formula  symmetry  system  functional  result
ZrAg₂Te₃  C2/m  -  DFT (r2SCAN)  density 6.67 g/cm³; energy above competing phases 2 meV/atom; cohesive energy 3.62 eV/atom
Na2LiNi3O6  P-1  -  r2SCAN+U  energy of formation -1.39 eV per atom
SnCu₂Se₂S  Cmc2₁  -  r2SCAN+rVV10  energy of formation -0.34 eV per atom
YCu2  Imma  (011) surface  RPBE  adsorption energy of H by RPBE -0.581 eV; adsorption energy of CO by RPBE -1.20 eV; adsorption energy of H less that of CO by RPBE 0.62 eV
V₂O₅  Pnma  -  G0W0 with the Bethe-Salpeter equation (from r2SCAN)  energy of the lowest direct exciton by G0W0 and the Bethe-Salpeter equation 2.63 eV; calculated binding energy of the exciton that the optical gap counts 1.21 eV
Ba3MgSi2O8  P-3  -  DFT (r2SCAN)  bulk modulus 101 GPa
Pd₄Ca₃Si₄  Immm  -  DFT (r2SCAN)  density 5.15 g/cm³; energy above competing phases 18 meV/atom; cohesive energy 4.57 eV/atom; states at Fermi level 0.40 per eV per atom
monoclinic IrSrO₃  -  neutral O-site vacancy (V_O), O-rich  DFT (r2SCAN)  defect formation energy 2.80 eV